Simulation summary

Within rev-vdW-DF2, decomposition of adsorbed Ti(NH3)Br to adsorbed TiBr and adsorbed NH3 on N/Ti-terminated TiN(100) is found to have a TS Ti···N distance (bond cleavage) of 2.70 angstrom, an imaginary frequency of the transition state (magnitude, rigid slab) of 93 cm⁻¹, a net adsorbate charge at the transition state from Bader analysis of 0.22 e and a zero-point vibrational energy correction to the forward reaction barrier of -0.02 eV.